PBEsol run on wurtzite AlN (P63mc), C substituting for N, 4.17% C finished: M_tot per cell = 1 μB, maximum atom-resolved spin moment = 0.324 μB